Calculated properties

Q: What does r²SCAN+rVV10 give for the reaction SiH2* → SiH* + H* (decomposition of an adsorbed fragment; the group's H moves to a surface Ge atom that is two bonds from its site) bridging the two atoms of one dimer (Ge and Ge) on Ge(001)-(2×1), bare except at the reaction site (2.56 nm² supercell)?
A: The H–Ge distance for the bond formed in the reaction, in the product is 1.54 Å.

Task: estimate the r²SCAN+rVV10 result for the reaction SiH4(g) + Cl* → H* + SiH3Cl(g) (exchange with a surface group; the two bonds swap partners) at a surface Ge atom next to Ge on chlorine-covered silicon (001) 2×1 surface (2.36 nm² supercell) (remark: other bonds change too).
Answer: H–Ge distance for the bond formed in the reaction, in the product 1.53 Å